EuNi2PbSn3 (space group Pnma) by PBE+U → average volume per atom 22.1 Å³ per atom
CdMn4P4S (space group I4/mmm) by PW91 → density of electronic states g(E) within roughly 0.2 eV on either side of the Fermi level 0.587 states/eV per atom, spin polarization P close to the Fermi level -38.57 %, maximum spin magnetic moment on a single atom 3.054 μB
SiO2 (space group P213), +2.4% uniaxial strain along [110] by PET-OMat-S+D3(BJ) (machine-learned potential) (remark: doubtful) → strain energy E_s -4.245 meV/atom, uniaxial stress (tension positive) 1.828 GPa
trigonal Zn2CdMg3O6 (space group P3m1), under 7.5 GPa by PBEsol → electron effective mass m* 0.32 m_0
hexagonal PdNi (space group P63/mmc) by EAM (force field) → incompressibility 146 GPa
tetragonal Li4Fe4As3Bi (space group P4mm) by PBE → magnetic moment per atom 0.12 μB/atom
NaCl-type CdSe, relaxed from Pnma by PBE+D3(BJ) → ΔE_f -0.50 eV atom⁻¹ [experimental value: CdSe (P63mc): formation enthalpy = -136 kJ/mol, or -0.7048 eV/atom]
tetragonal ZnPdMn2 (space group P4/mmm), ε_biax = +2.4% in the (001) plane by PBE (remark: not the ground state) → average volume per atom 14.9 Å³ per atom